First-principles data

an O vacancy with added S near the interface of amorphous Al2O3 on β-Ga2O3(-201), 1.1 Å into the amorphous Al2O3 from interface 1 by r2SCAN meta-GGA (remark: one site in one model; the glass itself may hold the carrier; the passivant doesn't stay bonded at the defect; includes a wider rearrangement of the stack; its depth differs with its charge; the same calculation in HSE06 missed its lab check) -> (+6/+4) charge transition level above the VBM of β-Ga<sub>2</sub>O<sub>3</sub> 0.87 eV